Computed values

formula  space group  system  theory  remark  result
Cd4Ta2O9  P21/c  fluorine incorporated on the oxygen sublattice (F_{O})  a hydrogen-like model (on r2SCAN's band mass)  a hydrogen-like estimate  defect's deepest level by HSE06, from the nearer band edge 0.00 eV; F's donor level below the conduction-band bottom, by HSE06 0.00 eV
monoclinic gallium sesquioxide  -  hydrogen interstitial (H_{i})  a hydrogen-like model (on r2SCAN's band mass)  a hydrogen-like estimate  defect's deepest level by HSE06, from the nearer band edge 0.03 eV; interstitial hydrogen's donor level below the conduction-band bottom, by HSE06 0.03 eV